Computed values

Formula; Space group; Case; Method; Remark; Result
hexagonal Au2Sr; P6/mmm, no. 191; -; PET-OMAD-S (machine-learned potential); without LO-TO splitting; top optical phonon 129 cm⁻¹
tetragonal Ba2O6TiZr; P4mm, no. 99; -; DFT (PBE); -; volume 14.2 Å³ per atom
rhombohedral InO4ScZn; R3m, no. 160; +2% biaxial strain parallel to (0001); DFT (PBEsol); without LO-TO splitting; top optical phonon 601 cm⁻¹
monoclinic Mo2SSe3; P2/m, no. 10; shear strain of +3% between the [010] and [001] directions; r²SCAN+D3(BJ); -; "mean distance to the nearest neighbour 2.461 Å; shortest distance from Se to its first shell of neighbours 2.518 Å; longest distance from Se to its first shell of neighbours 2.534 Å"